Simulation summary

H loss from SiH3Cl* to give SiH2Cl* and H* on the Si-terminated (10-12) facet of TaSi2 already carrying 11.8 Si adatoms per nm², cell cross-section 1.53 nm^2 / r2SCAN+rVV10//rev-vdW-DF2 (remark: the same calculation in rev-vdW-DF2 missed its lab check on clean surfaces' barriers; it binds differently on the clean surface) / transition-state destabilization relative to the clean surface, both energies referenced to the gas (positive = less stable): 1.05 eV